Calculated properties

## Mg2SnPBr3 [P-3m1]
r2SCAN+rVV10 results
volume: 25 Å3/atom